Sb₂SeTe₂, neutral V_{Te} in a sheet, calculated in a cell of 35 atoms; HSEsol; calculated widest DOS gap near the Fermi level E_F 0.683 eV; calculated E_gap (HOMO-LUMO) 0.683 eV
Al₃Ga₂InTe₆, neutral V_{Te} (next to 3 Al) in a sheet, calculated in a cell of 36 atoms; HSEsol; calculated widest DOS gap near the Fermi level E_F 0.974 eV; calculated E_gap (HOMO-LUMO) 0.974 eV
rock-salt europous oxide; DFT-r2SCAN; largest on-site spin moment 6.656 μ_B; vs observed: ordered moment 6.9 μB (rock salt, for Eu)
O3-potassium chromium disulfide, Sr_{K}, 25% Sr substitution; DFT-HSE06; calculated widest DOS gap near the Fermi level E_F 1.595 eV; calculated E_gap (HOMO-LUMO) 0.056 eV; net spin magnetization integrated over the cell 13 μ_B; largest on-site spin moment 3.766 μ_B
rhombohedral PbBrI in R3m; DFT (LDA); calculated minimum direct band gap 2.163 eV
triclinic Bi₂Sb₄Se₂Te₇ in P1, Hf_{Bi} (next to 2 Se and 4 Te), 1 of 4 replaced; revTPSS (remark: doubtful: it includes the strain energy of another functional's geometry); energy of substitution -1.41 eV
Cr3Si-type PtNb₃; DFT-r2SCAN (remark: doubtful); density of electronic states g(E) within roughly 0.4 eV on either side of the Fermi level 0.990 states/eV per atom
orthorhombic MoW₃ in Cmmm, (0 1 0)-oriented surface, 4.4 Å thick film; DFT-PBE (remark: doubtful: it includes the strain energy of another functional's geometry); surface energy per unit area 3.09 J m-2